Compound & Symmetry & Case & Method & Remark & Surface energy per unit area [J/m²] \\
\hline
IrLaP & #109 & (110) facet, d$_{slab}$ = 4.4 Å & PBEsol & - & 1.21 \\
rhombohedral YOF & R-3m & (0001) surface, 6.3 Å film & revPBE & doubtful: it includes the strain energy of another functional's geometry & 0.72 \\